According to r²SCAN+rVV10, Sr<sub>2</sub>CaBi<sub>2</sub> (space group P-3m1) has a per-atom electron population of the occupied Bi(6s) states of 1.8, an occupied Bi 6s band center relative to the valence band maximum of -10.24 eV, a per-atom electron population of the occupied Bi(6p) states of 4.9 and an occupied Bi 6p band center relative to the valence band maximum of -1.69 eV.
According to r2SCAN, KNi<sub>2</sub>In<sub>9</sub> (space group P6/mmm) has a per-atom electron population of the occupied In(5p) states of 2.0 and a DOS-weighted average of E − E<sub>F</sub> over occupied In 5p states of -3.57 eV.
According to r2SCAN, Ni<sub>6</sub>Sb (space group R-3m) has a per-atom electron population of the occupied Ni(3d) states of 8.9, a DOS-weighted average of E − E<sub>F</sub> over occupied Ni 3d states of -1.76 eV, a per-atom electron population of the occupied Sb(5s) states of 1.5, a DOS-weighted average of E − E<sub>F</sub> over occupied Sb 5s states of -11.19 eV, a per-atom electron population of the occupied Sb(5p) states of 3.6 and a DOS-weighted average of E − E<sub>F</sub> over occupied Sb 5p states of -5.37 eV.
At the r2SCAN level, Pt3Ge2Si2 (space group C2/m) shows a per-atom electron population of the occupied Pt(5d) states of 8.9, a DOS-weighted average of E − E<sub>F</sub> over occupied Pt 5d states of -4.35 eV, a per-atom electron population of the occupied Ge(4s) states of 1.5, a DOS-weighted average of E − E<sub>F</sub> over occupied Ge 4s states of -9.05 eV, a per-atom electron population of the occupied Ge(4p) states of 2.7 and a DOS-weighted average of E − E<sub>F</sub> over occupied Ge 4p states of -4.10 eV.
At the r²SCAN+U level, Sr<sub>2</sub>NpO<sub>4</sub> (space group Pbam) shows a per-atom electron population of the occupied Np(6d) states of 1.5, an occupied Np 6d band center relative to the valence band maximum of -3.77 eV, a per-atom electron population of the occupied Np(5f) states of 3.8, an occupied Np 5f band center relative to the valence band maximum of -0.93 eV, a per-atom electron population of the occupied O(2p) states of 5.0 and an occupied O 2p band center relative to the valence band maximum of -3.03 eV.
At the r2SCAN level, Co<sub>5</sub>In (space group Cmmm) shows a per-atom electron population of the occupied Co(3d) states of 7.7, a DOS-weighted average of E − E<sub>F</sub> over occupied Co 3d states of -3.08 eV, a per-atom electron population of the occupied In(5s) states of 1.3, a DOS-weighted average of E − E<sub>F</sub> over occupied In 5s states of -7.24 eV, a per-atom electron population of the occupied In(5p) states of 2.9 and a DOS-weighted average of E − E<sub>F</sub> over occupied In 5p states of -4.12 eV.
According to r2SCAN, La2MnPt3Ge4 (space group P-4m2) has a per-atom electron population of the occupied Pt(5d) states of 8.9, a DOS-weighted average of E − E<sub>F</sub> over occupied Pt 5d states of -3.90 eV, a per-atom electron population of the occupied Ge(4s) states of 1.4, a DOS-weighted average of E − E<sub>F</sub> over occupied Ge 4s states of -9.01 eV, a per-atom electron population of the occupied Ge(4p) states of 2.9 and a DOS-weighted average of E − E<sub>F</sub> over occupied Ge 4p states of -3.45 eV.
According to r2SCAN, CNTSe (space group C2) has a per-atom electron population of the occupied Sn(5p) states of 2.0, a per-atom electron population of the occupied Se(4p) states of 4.7 and a DOS-weighted average of E − E<sub>F</sub> over occupied Se 4p states of -3.90 eV.
At the r²SCAN+rVV10 level, C<sub>13</sub>H<sub>13</sub>NOS (space group P2<sub>1</sub>) shows a per-atom electron population of the occupied N(2p) states of 3.3, an occupied N 2p band center relative to the valence band maximum of -6.48 eV, a per-atom electron population of the occupied S(3p) states of 4.0 and an occupied S 3p band center relative to the valence band maximum of -3.27 eV.
According to r2SCAN, La<sub>2</sub>Rh<sub>3</sub>In (space group R-3m) has a per-atom electron population of the occupied In(5s) states of 1.0, a DOS-weighted average of E − E<sub>F</sub> over occupied In 5s states of -6.64 eV, a per-atom electron population of the occupied In(5p) states of 2.1 and a DOS-weighted average of E − E<sub>F</sub> over occupied In 5p states of -2.75 eV.
According to r2SCAN, Tl3ReClF6 (space group P4/mbm) has a per-atom electron population of the occupied Tl(6s) states of 1.9, an occupied Tl 6s band center relative to the valence band maximum of -4.00 eV, a per-atom electron population of the occupied Tl(6p) states of 0.4, an occupied Tl 6p band center relative to the valence band maximum of -4.41 eV, a per-atom electron population of the occupied Re(5d) states of 4.4 and an occupied Re 5d band center relative to the valence band maximum of -3.43 eV.
At the r2SCAN level, Pd2InSn2 (space group Pmmn) shows a per-atom electron population of the occupied Sn(5s) states of 1.4, a DOS-weighted average of E − E<sub>F</sub> over occupied Sn 5s states of -7.65 eV, a per-atom electron population of the occupied Sn(5p) states of 2.5 and a DOS-weighted average of E − E<sub>F</sub> over occupied Sn 5p states of -3.75 eV.
At the r²SCAN+rVV10 level, Al<sub>2</sub>Si<sub>2</sub>O<sub>5</sub>(OH)<sub>4</sub> (space group Cc) shows a per-atom electron population of the occupied O(2p) states of 5.1 and an occupied O 2p band center relative to the valence band maximum of -2.90 eV.
At the r2SCAN level, NaMgGa(SO4)3 (space group R3c) shows a per-atom electron population of the occupied Ga(4s) states of 0.5, an occupied Ga 4s band center relative to the valence band maximum of -8.84 eV, a per-atom electron population of the occupied Ga(4p) states of 0.9, an occupied Ga 4p band center relative to the valence band maximum of -6.86 eV, a per-atom electron population of the occupied S(3p) states of 1.2 and an occupied S 3p band center relative to the valence band maximum of -6.39 eV.
According to r2SCAN, TiTaSi<sub>2</sub>Sb<sub>2</sub> (space group P4mm) has a per-atom electron population of the occupied Sb(5s) states of 1.6, a DOS-weighted average of E − E<sub>F</sub> over occupied Sb 5s states of -9.61 eV, a per-atom electron population of the occupied Sb(5p) states of 3.4 and a DOS-weighted average of E − E<sub>F</sub> over occupied Sb 5p states of -3.44 eV.
According to r²SCAN+rVV10, Rb3UTe4 (space group P2/c) has a per-atom electron population of the occupied Rb(4p) states of 6.0, an occupied Rb 4p band center relative to the valence band maximum of -10.70 eV, a per-atom electron population of the occupied U(6d) states of 2.6, a per-atom electron population of the occupied U(5f) states of 2.9, an occupied U 5f band center relative to the valence band maximum of -0.54 eV and a per-atom electron population of the occupied Te(5s) states of 1.7.